compound  space group  functional  elastic Debye temperature [K]
AsGa2In2Sb3  Cm, #8  PBEsol  229.1